With N12, we obtain for CuGaHg2STe3 in #8 a volume per atom of 29 Å³/atom.